First-principles data

| crystal | symmetry | method | remark | heat of formation [eV atom⁻¹] |
|---|---|---|---|---|
| Ge9C | R3m | SevenNet-l3i5 (machine-learned potential) | - | 0.26 |
| HfSe2Br2 | P-1 | vdW-DF-cx | doubtful: it includes the strain energy of another functional's geometry | -1.23 |